DFT results

We ran HSE06 on Ta_Al in YAG (yttrium aluminum garnet) (Ia-3d) (Wyckoff 16a site, 6-fold coordinated by O, mean neighbour distance 1.92 Å) and found that its zero phonon line (hole capture at charge +1) is 4.63 eV, its relaxation energy (hole capture at charge +1) is 1.17 eV, its mean phonon energy (hole capture at charge +1) is 85 meV, its lower bound on the Huang Rhys factor (hole capture at charge +1) is 13.9, its classical barrier to nonradiative capture (hole capture at charge +1) is 2.54 eV and its emission peak if radiative (hole capture at charge +1) is 3.46 eV. When Ba_Ge in Ge1 Si3 (P-4m2) (alloy with ordered site occupancies) is calculated with DD-RSH-CAM (remark: this method missed its lab check on levels), the zero phonon line (hole capture at charge -1) is 0.53 eV, the relaxation energy (hole capture at charge -1) is 0.08 eV, the mean phonon energy (hole capture at charge -1) is 29 meV, the lower bound on the Huang Rhys factor (hole capture at charge -1) is 2.8, the classical barrier to nonradiative capture (hole capture at charge -1) is 0.62 eV and the emission peak if radiative (hole capture at charge -1) is 0.45 eV. When Mn on Zn's site in wurtzite ZnO (P63mc) is calculated with DD-RSH-CAM (remark: this method missed its lab check on levels), the zero phonon line (electron capture at charge +1) is 2.31 eV, the relaxation energy (electron capture at charge +1) is 1.41 eV, the mean phonon energy (electron capture at charge +1) is 74 meV, the lower bound on the Huang Rhys factor (electron capture at charge +1) is 19.0, the classical barrier to nonradiative capture (electron capture at charge +1) is 0.14 eV and the emission peak if radiative (electron capture at charge +1) is 0.90 eV. When Ni_i in PZT 50/50 (Pb2ZrTiO6) (R3m) is calculated with DD-RSH-CAM (remark: a lower state may be missing; this method missed its lab check on levels), the zero phonon line (hole capture at charge +1) is 3.47 eV, the relaxation energy (hole capture at charge +1) is 0.76 eV, the mean phonon energy (hole capture at charge +1) is 52 meV, the classical barrier to nonradiative capture (hole capture at charge +1) is 2.43 eV, the emission peak if radiative (hole capture at charge +1) is 2.71 eV and the emission width at 300 K (hole capture at charge +1) is 0.54 eV.